Calculated properties

1. dried amorphous SiO$_{2}$ surface with strained, exposed Si and a free OH density of 1.4 nm⁻², C atom (bonded to 3 H and C; 0.4 Å below the adsorbate-free surface's top heavy atom; one of 2 alike) of intact adsorbed AlEt3, coverage 0.69 × 10¹⁴ cm⁻²: r²SCAN on r²SCAN+rVV10 geometries (remark: one small patch, and a learned potential made the glass; the surface is metastable, as it has a lower form; at best metastable, as a reacted form is lower) Bader charge of C (ground state) 0.05 e, Bader charge of C (with the core hole, counting its charge) -1.07 e, adsorbate's gain of Bader electrons with the core hole (which overstates the charge transfer) 0.05, range of the initial-state C 1s shifts over the like atoms (highest less lowest) 0.20 eV
2. monoclinic HfO$_{2}$(-111) hydroxylated to 2.3 bridged and 2.3 terminal OH groups/nm², C atom (bonded to 2 H and 2 F) of intact adsorbed CH2F2, coverage 0.76 × 10¹⁴ cm⁻²: r²SCAN on r²SCAN+rVV10 geometries Bader charge of C (ground state) 1.07 e
3. bare Si(100) slab with p(2×2) dimer buckling, C atom (in C12H29N3Ta; bonded to N and 3 C) of reacted Ta(NtBu)(NEt2)3 (split into C12H29N3Ta (on Si) and C4H10N (on Si)), coverage 0.42 × 10¹⁴ cm⁻²: r²SCAN on r²SCAN+rVV10 geometries (remark: other products may be lower) Bader charge of C (ground state) 0.38 e, Bader charge of C (with the core hole, counting its charge) -0.70 e, adsorbate's gain of Bader electrons with the core hole (which overstates the charge transfer) 0.29
4. pristine (010) facet of β-phase Ga$_{2}$O$_{3}$, C atom (in C4H10AlO; bonded to 3 H and C; 3.2 Å above the adsorbate-free surface's top heavy atom) of reacted AlMe2(OiPr) (split into C4H10AlO (on Ga and O) and CH3 (on Ga)), coverage 0.73 × 10¹⁴ cm⁻²: r²SCAN on r²SCAN+rVV10 geometries (remark: the surface is metastable, as it has a lower form; other products may be lower) Bader charge of C (ground state) 0.01 e, Bader charge of C (with the core hole, counting its charge) -1.11 e, adsorbate's gain of Bader electrons with the core hole (which overstates the charge transfer) 0.13
5. hydroxylated α-Al$_{2}$O$_{3}$(0001) surface with 15.3 bridging OH groups per nm², C atom (bonded to 3 H and O; one of 4 alike) of intact adsorbed Ti(OMe)4, coverage 0.73 × 10¹⁴ cm⁻²: r²SCAN on r²SCAN+rVV10 geometries Bader charge of C (ground state) 0.52 e, Bader charge of C (with the core hole, counting its charge) -0.56 e, adsorbate's gain of Bader electrons with the core hole (which overstates the charge transfer) 0.09, range of the initial-state C 1s shifts over the like atoms (highest less lowest) 0.10 eV
6. adsorbate-free Mo(110), C atom (bonded to 2 H, and to 3 Mo of the surface) of intact adsorbed CH2, coverage 0.89 × 10¹⁴ cm⁻²: r²SCAN on r²SCAN+rVV10 geometries Bader charge of C (ground state) -0.94 e, Bader charge of C (with the core hole, counting its charge) -1.38 e, adsorbate's gain of Bader electrons with the core hole (which overstates the charge transfer) 0.82
7. adsorbate-free Pt(111), C atom (in C3H9Si; bonded to 3 H and Si; one of 3 alike) of reacted SiHMe3 (split into C3H9Si (on Pt) and H (on Pt)), coverage 0.94 × 10¹⁴ cm⁻²: r²SCAN on r²SCAN+rVV10 geometries (remark: other products may be lower) Bader charge of C (ground state) -0.71 e, Bader charge of C (with the core hole, counting its charge) -1.41 e, adsorbate's gain of Bader electrons with the core hole (which overstates the charge transfer) 0.38
8. clean RuAl(110), C atom (bonded to H and 2 C, and to Ru of the surface; one of 3 alike) of intact adsorbed Pt(MeCp)Me3, coverage 1.00 × 10¹⁴ cm⁻²: r²SCAN on r²SCAN+rVV10 geometries (remark: partly dissociated, with a bond stretched by over 18%; at best metastable, as a reacted form is lower) Bader charge of C (ground state) -0.22 e, Bader charge of C (with the core hole, counting its charge) -1.20 e, adsorbate's gain of Bader electrons with the core hole (which overstates the charge transfer) 0.86, range of the initial-state C 1s shifts over the like atoms (highest less lowest) 0.27 eV
9. bare NiSi(010), in the setting Pnma, whose b is the shortest axis, C atom (bonded to 3 H and N; one of 8 alike) of intact adsorbed Zr(NMe2)4, coverage 0.44 per nm²: r²SCAN on r²SCAN+rVV10 geometries (remark: the thin slab distorts; the surface is metastable, as it has a lower form; partly dissociated, with a bond stretched by over 18%; a charge-transfer final state, so the main line may lie higher) Bader charge of C (with the core hole, counting its charge) -0.77 e, adsorbate's gain of Bader electrons with the core hole (which overstates the charge transfer) 0.51
10. AlN(10-10) with one NH$_{2}$ on each surface Al atom and one H on each surface N atom, C atom (bonded to 3 H and Al; C-Al 1.97 Å) of intact adsorbed AlMe2Cl, coverage 1.08 × 10¹⁴ cm⁻²: r²SCAN on r²SCAN+rVV10 geometries Bader charge of C (ground state) -0.65 e, Bader charge of C (with the core hole, counting its charge) -1.36 e, adsorbate's gain of Bader electrons with the core hole (which overstates the charge transfer) 0.10
11. TiAlN$_{2}$ (I4$_{1}$/amd, #141), V_Al–C complex, C with 1 N in its coordination shell, host N pushed out of the lattice sites: DFT-r2SCAN Bader charge of C -0.24 e, Bader volume of C 8.6 Å³
12. F-covered anatase TiO$_{2}$(101) surface with 5.2 nm⁻² terminal and 5.2 nm⁻² bridging F, C atom (bonded to 3 H and O) of intact adsorbed MeOH, coverage 0.86 × 10¹⁴ cm⁻²: r²SCAN on r²SCAN+rVV10 geometries Bader charge of C (ground state) 0.42 e, Bader charge of C (with the core hole, counting its charge) -0.59 e, adsorbate's gain of Bader electrons with the core hole (which overstates the charge transfer) 0.15
13. clean C54-TiSi$_{2}$(001) slab, C atom (in CH3AlCl2; bonded to 3 H and Al, and to Ti of the surface) of reacted AlMeCl2 (inserted into a surface bond), coverage 0.64 × 10¹⁴ cm⁻²: r²SCAN on r²SCAN+rVV10 geometries (remark: the thin slab distorts; the surface is metastable, as it has a lower form; other products may be lower) Bader charge of C (ground state) -0.78 e, Bader charge of C (with the core hole, counting its charge) -1.37 e, adsorbate's gain of Bader electrons with the core hole (which overstates the charge transfer) 0.52
14. (0001)-oriented β-Si$_{3}$N$_{4}$ with surface concentrations of 6.0 × 10¹⁴ NH$_{2}$/cm² and 6.0 × 10¹⁴ NH/cm², C atom (in a molecule with no bond to the surface; bonded to 3 H and C; one of 4 alike) of intact adsorbed Hf(NEtMe)4, coverage 0.67 × 10¹⁴ cm⁻²: r²SCAN on r²SCAN+rVV10 geometries Bader charge of C (ground state) 0.05 e, Bader charge of C (with the core hole, counting its charge) -1.06 e, adsorbate's gain of Bader electrons with the core hole (which overstates the charge transfer) 0.05, range of the initial-state C 1s shifts over the like atoms (highest less lowest) 0.26 eV
15. (0001)-oriented 4H-SiC with a single OH attached to every outermost silicon atom, C atom (bonded to 3 H and Al; one of 3 alike) of intact adsorbed AlMe3, coverage 1.02 × 10¹⁴ cm⁻²: r²SCAN on r²SCAN+rVV10 geometries (remark: an idealized termination) Bader charge of C (ground state) -0.67 e, Bader charge of C (with the core hole, counting its charge) -1.34 e, adsorbate's gain of Bader electrons with the core hole (which overstates the charge transfer) 0.07, range of the initial-state C 1s shifts over the like atoms (highest less lowest) 0.35 eV
16. pristine rutile SnO$_{2}$(110), C atom (in CHO2; bonded to H and 2 O) of reacted HCOOH (split into CHO2 (on Sn) and H (on O)), coverage 0.78 × 10¹⁴ cm⁻²: r²SCAN on r²SCAN+rVV10 geometries (remark: other products may be lower; less sure, as electrons probably drifted into a level that the hole pulls down) Bader charge of C (with the core hole, counting its charge) 0.52 e, adsorbate's gain of Bader electrons with the core hole (which overstates the charge transfer) 0.35
17. adsorbate-free Rh(111), C atom (in C2H4; bonded to 2 H and C, and to Rh of the surface; one of 2 alike) of the adsorbed product of the step Et* → CH2=CH2* + H* (earlier: Et is adsorbed alone), coverage 1.01 × 10¹⁴ cm⁻²: r²SCAN on r²SCAN+rVV10 geometries (remark: the product may have lower forms) Bader charge of C (ground state) -0.16 e, Bader charge of C (with the core hole, counting its charge) -1.19 e, adsorbate's gain of Bader electrons with the core hole (which overstates the charge transfer) 0.73, range of the initial-state C 1s shifts over the like atoms (highest less lowest) 0.07 eV
18. adsorbate-free Cu(100), C atom (in C6H5CoO; bonded to H, 2 C and Co; one of 5 alike) of the adsorbed product of the step CoCp(CO)2 → Co(C5H5)(CO)* + CO*, coverage 0.99 × 10¹⁴ cm⁻²: r²SCAN on r²SCAN+rVV10 geometries (remark: the product may have lower forms) Bader charge of C (ground state) -0.17 e, Bader charge of C (with the core hole, counting its charge) -1.24 e, adsorbate's gain of Bader electrons with the core hole (which overstates the charge transfer) 0.79, range of the initial-state C 1s shifts over the like atoms (highest less lowest) 0.19 eV
19. bare θ-TaN(0001), ending in Ta, C atom (in C3H7O; bonded to H, O and 2 C) of reacted iPrOH (split into C3H7O (on Ta) and H (on Ta)), coverage 1.12 × 10¹⁴ cm⁻²: r²SCAN on r²SCAN+rVV10 geometries (remark: the surface is metastable, as it has a lower form; other products may be lower) Bader charge of C (ground state) 0.37 e, Bader charge of C (with the core hole, counting its charge) -0.68 e, adsorbate's gain of Bader electrons with the core hole (which overstates the charge transfer) 0.47
20. bare zinc-blende ZnS(110), C atom (bonded to H and 2 C; one of 3 alike) of intact adsorbed pyridine, coverage 0.82 × 10¹⁴ cm⁻²: r²SCAN on r²SCAN+rVV10 geometries (remark: less sure, as electrons probably drifted into a level that the hole pulls down) Bader charge of C (with the core hole, counting its charge) -1.24 e, adsorbate's gain of Bader electrons with the core hole (which overstates the charge transfer) 0.21
21. hydroxylated wurtzite ZnO(0001), with 5.6 bridging OH per nm², C atom (in C4H12GaN2; bonded to 3 H and N; C-N 1.44 Å; one of 2 alike) of the adsorbed product of the step O-H* + Ga(NMe2)3 → O-Ga(NMe2)2* + HNMe2, coverage 0.92 per nm²: r²SCAN on r²SCAN+rVV10 geometries (remark: the slab has an unscreened polarization field; the product may have lower forms) Bader charge of C (ground state) 0.38 e, Bader charge of C (with the core hole, counting its charge) -0.73 e, adsorbate's gain of Bader electrons with the core hole (which overstates the charge transfer) 0.15, range of the initial-state C 1s shifts over the like atoms (highest less lowest) 0.24 eV
22. bare Ru(0001), C atom (bonded to 3 H and N; one of 4 alike) of intact adsorbed Zr(NEtMe)4, coverage 0.63 per nm²: r²SCAN on r²SCAN+rVV10 geometries Bader charge of C (ground state) 0.27 e, Bader charge of C (with the core hole, counting its charge) -0.80 e, adsorbate's gain of Bader electrons with the core hole (which overstates the charge transfer) 0.57, range of the initial-state C 1s shifts over the like atoms (highest less lowest) 0.32 eV
23. Co (P6$_{3}$/mmc, #194), bound vacancy–carbon pair, FM, C coordinated by 5 Co: RPBE Bader charge of C -0.79 e, Bader volume of C 9.0 Å³, magnetic moment of C 0.11 μB, change in total magnetic moment from the perfect crystal -3.3 μB
24. clean TiN(100), C atom (in C5H5Ni; bonded to H, 2 C and Ni; one of 5 alike) of reacted NiCp2 (split into C5H5Ni (on N) and C5H5 (on Ti)), coverage 0.86 × 10¹⁴ cm⁻²: r²SCAN on r²SCAN+rVV10 geometries (remark: other products may be lower) Bader charge of C (ground state) -0.13 e, Bader charge of C (with the core hole, counting its charge) -1.24 e, adsorbate's gain of Bader electrons with the core hole (which overstates the charge transfer) 0.65, range of the initial-state C 1s shifts over the like atoms (highest less lowest) 0.27 eV